First-principles data

crystal & space group & system & method & maximum first-shell K–neighbour separation r$_{max}$ [Å] & average transverse strain [%] \\
\hline
K4Au2PBi & Amm2 & +1% uniaxial strain along [100] & HSE06 & 4.181 & -0.272 \\